monoclinic Au5Zn2Ga2 intermetallic (C2/m, no. 12) was studied in HSE06, where its computed band gap equals 0.0 eV.

The (11-20) surface of rhombohedral Fe2Co2Ni intermetallic (R3m, no. 160) (film thickness 3.7 Å) was studied in HSE12s, where its computed band gap equals 0.0 eV.

Within HISS, the (101) surface of tetragonal Ti5TaIn4 intermetallic (P4/mmm, no. 123) (film thickness 11.7 Å) is found to have a computed band gap of 0.0 eV.

Within vdW-DF3-opt2, the (110) surface of tetragonal Pt5Cu intermetallic (P4/mmm, no. 123) (film thickness 3.9 Å) is found to have a computed band gap of 0.0 eV.